InAl2BN4 (space group P3m1) | rev-vdW-DF2 | ΔH_f: -0.06 eV/atom
Cu3Al (space group P-3m1, trigonal) | DFT (PBE) | ΔH_f: -0.05 eV/atom [experimental value: Cu3Al (phase not stated): formation enthalpy -16.8 kcal/mol (298 K)]
ZnAl2GeO6 (space group P-3m1, trigonal) | optB88-vdW (remark: doubtful: it includes the strain energy of another functional's geometry) | ΔH_f: -2.43 eV/atom
NaBiSe2 (space group R-3m, rhombohedral) | DFT-LDA (remark: doubtful: it includes the strain energy of another functional's geometry) | ΔH_f: -0.70 eV/atom
TaNbCN (space group Pm, monoclinic) | r2SCAN meta-GGA | ΔH_f: -0.51 eV/atom
TiNiCd (space group P-62m, hexagonal) | DFT (PBEsol) | ΔH_f: -0.11 eV/atom
AuBiO2 (space group P3m1, trigonal) | DFT-LDA (remark: doubtful: it includes the strain energy of another functional's geometry) | ΔH_f: -0.48 eV/atom
HfZrTiN3 (space group P3m1, trigonal) | r2SCAN meta-GGA | ΔH_f: -1.96 eV/atom